- V$_{4}$GaS$_{8}$ (F$\bar{4}$3m), under uniaxial strain of +2.4% in the [001] direction: PBE (remark: doubtful: the average over energy may be far from the value at the Fermi level itself, and can even change the other way) electronic DOS in a window of about ±0.4 eV centered on the Fermi energy 0.407 states/eV per atom, spin polarization P close to the Fermi level -28.37 %